{"compound": "HCO adsorbed on (321)-oriented molybdenum after prior adsorption of 2.4 C₅H₅ groups per nm²", "system": "periodic surface cell of 1.67 square nanometres", "method": "rev-vdW-DF2", "remark": "the layer rearranges into a lower form than its reference", "shortest bond from adsorbate C to surface Mo [Å]": 2.09, "shortest bond from adsorbate O to surface Mo [Å]": 2.11, "C-H bond length within the adsorbate [Å]": 1.11, "C-O bond length within the adsorbate [Å]": 1.42}